Formula	Symmetry	System	Theory	Remark	Result
SnZr4Hf3	Pmm2	+4.5% uniaxial strain parallel to [001]	MACE-MPA-0 (machine-learned potential)	-	strain energy 11.63 meV atom⁻¹; uniaxial tensile stress (negative in compression) 3.720 GPa
PtSnSe4	-	2D sheet, under an in-plane biaxial strain of +2.25%	optB88-vdW	-	strain energy 10.42 meV atom⁻¹; average in-plane stress σ_2D (+ tensile, − compressive) 1.693 N/m
BiSbSeTe2	-	sheet, +0.5% biaxial strain in its plane	PBE	-	strain energy 0.336 meV atom⁻¹; average in-plane stress σ_2D (+ tensile, − compressive) 0.367 N/m
MoTiHfN3	P3m1	(11-20) plane strained biaxially by -3%	PBEsol	doubtful	strain energy 29.02 meV atom⁻¹
Sc2H3P3O9	P63/m	(0001) plane strained biaxially by +1.2%	SevenNet-0 (machine-learned potential)	-	strain energy 0.631 meV atom⁻¹; average of the two in-plane principal stresses (tension taken as positive) 0.550 GPa
stishovite (SiO2)	-	+2.25% shear deformation between [110] and [001]	BKS (force field)	-	strain energy 3.317 meV atom⁻¹; shear stress component 6.198 GPa
hexagonal LaCl3	-	(0001) plane strained biaxially by -1.6%	PBE	-	strain energy 1.774 meV atom⁻¹; average of the two in-plane principal stresses (tension taken as positive) -0.664 GPa
Mo2Nb2S5Se3	P3m1	(0001) plane strained biaxially by +2.4%	PBE+D3(BJ)	-	strain energy 14.77 meV atom⁻¹; average of the two in-plane principal stresses (tension taken as positive) 5.239 GPa